DFT results

- cubic boron arsenide, carbon–carbon defect pair (C_As–C_As), charge 0, Cs symmetry, local vibrational mode: the 10th highest of 12 found about its light atoms, in a phonon gap: r2SCAN meta-GGA (remark: its lab check passed, but had no case like this; the structure may be metastable in r2SCAN; a nearby empty level may soften the modes too much; further local modes may be missing) harm. freq. 406 cm⁻¹, wavenumber ν̃ in the harmonic approximation with both defect C atoms labelled with C-13 instead of C-12 399 cm⁻¹
- siloxane-terminated α-quartz SiO2(0001), band of the antisymmetric C-H stretch of CH3 bonded to Si (6 modes per cell) at the reacting site after the step SiMe3(NMe2) → SiMe3* + NMe2*, A_cell = 1.4 nm²: r²SCAN+rVV10 (remark: such values missed their lab check in r2SCAN+rVV10; the product may have lower forms) intensity-weighted mean harmonic frequency 3104 cm⁻¹, anharmonicity-corrected wavenumber (Morse model) 2977 cm⁻¹, harmonic wavenumber with deuterium substituted for hydrogen 2296 cm⁻¹